ScTi3 [#59], neutral Ti monovacancy (site 1 of 2), simulation box of 32 atoms; vdW-DF; electronic density of states near the Fermi level (within about 0.4 eV) 1.391 states/eV per atom
LiTiP2O7 (lithium titanium pyrophosphate) [#4], As at the P position (site 2 of 2), site fraction 1/8; r2SCAN; substitution energy E_sub 3.52 eV
MnRu2As [#225], Fe at the Ru position, site fraction 1/16; PBEsol+DMFT; max. long-lived d moment (PM state) 3.478 μ_B; largest instantaneous d-electron local moment 3.648 μ_B
RbKPt2O4(010) [#38], 4.7 Å thick film; LDA (remark: doubtful: it includes the strain energy of another functional's geometry); surface formation energy 0.30 J/m^2
Hf6PtTe2(10-10) [#189], 6.6 Å thick film; rMS-RPBEl (remark: doubtful: it includes the strain energy of another functional's geometry); surface formation energy 1.26 J/m^2
AsPTe3 [#12]; PET-MAD-S 1.6+D3(BJ) (machine-learned potential); ΔH_f 0.08 eV per atom
PtNi2Al3 [#47], Si at the Al position (next to 6 Al, 6 Ni and 2 Pt), site fraction 1/12; PBEsol; substitution energy E_sub 0.48 eV
Ta5Pt [#12]; EAM (force field) (remark: without LO-TO splitting); highest optical phonon frequency at Γ 163 1/cm
LaInOSe2(101) [#129], 7.8 Å thick film; HSEsol; EA 2.51 eV
Zn3In2Ge3N8 [#35], neutral Zn monovacancy (2-fold site), relative to the pure elements, supercell of 32 atoms; PBEsol (remark: doubtful: the cell, or its vacuum, may be too small for this result); formation enthalpy 2.59 eV
SrAuAg [Pnma]; HISS (remark: doubtful); electronic density of states near the Fermi level (within about 0.4 eV) 0.317 states/eV per atom
Sc3PtGa5(10-10) [#189], 22.9 Å thick film; r2SCAN+SOC; electron work function 3.80 eV
SnPb3Se4 [#12]; r2SCAN+rVV10; calculated band-gap energy 0.17 eV
Ga3AsSb2 [#25], neutral Li interstitial, relative to the pure elements, supercell of 24 atoms; r2SCAN (remark: doubtful); formation enthalpy -0.05 eV
PtNb2S4Se2 [#12]; vdW-DF3-opt1; electronic density of states near the Fermi level (within about 0.4 eV) 0.178 states/eV per atom
ZnInGa, (001)-oriented film, ≈12-Å-thick layer with the outermost Ga substituted by Al, indices in the ordered crystal's lattice basis; r2SCAN (remark: doubtful); electronic density of states near the Fermi level (within about 0.2 eV) 0.335 states/eV per atom